1. Y3Rh2Sn in P4/mmm, (101) surface, 9.7 Å film: HSE06 N(E) within ~0.2 eV of E_F 0.388 states/eV per atom
2. In1 S1 Y3 (100) surface in Cmcm, 7.8 Å film: HSE06 N(E) within ~0.2 eV of E_F 0.585 states/eV per atom
3. Fe2 Mn1 (001) surface in Fmmm, 6.0 Å film: r²SCAN N(E) within ~0.2 eV of E_F 1.019 states/eV per atom, spin polarization near E_F 10.08 %, largest single-site spin moment (m_max) 2.612 μ_B
4. Ge2 Hf1 Ti2 in P4/mbm: PBEsol N(E) within ~0.2 eV of E_F 0.762 states/eV per atom, Voigt–Reuss–Hill shear modulus 92.54 GPa, Hill-averaged Young's modulus 227.8 GPa, elastic stiffness constant C11 298.3 GPa, elastic stiffness constant C12 70.36 GPa, elastic stiffness constant C13 85.09 GPa